Calculated properties

Compound	Space group	Case	Theory	Average DOS within approximately ±0.4 eV of the Fermi level [states/eV per atom]
Hf3Zr4CN6	P1	O substituting for N (site 1 of 6), 1 in 12	DFT (r2SCAN)	0.288
SrZn2	P63/mmc, No. 194	-	DFT (r2SCAN)	0.486